Computed values

YAlN2 (P3m1, No. 156) / PBE / mean electron effective mass 0.31 m_e
GeBiSb3Te7 (P3m1) / HSE06@PBE (remark: doubtful: the step to a band edge, which was taken from another method's bands, may not hold here) / theoretical band gap 0.34 eV
NbW3S8 (P-6m2, No. 187), under biaxial strain of -1.2% in the (0001) plane / revPBE (remark: doubtful: the average over energy may be far from the value at the Fermi level itself, and can even change the other way) / density of states within about 0.4 eV of the Fermi level 0.186 states/eV per atom
ordered Ge0.25Si0.75O2 (P312, No. 149), P312 chemical order, 50% hetero-pairs / TPSS (remark: doubtful: it includes the strain energy of another functional's geometry) / energy relative to the P3 order 0.268 meV/atom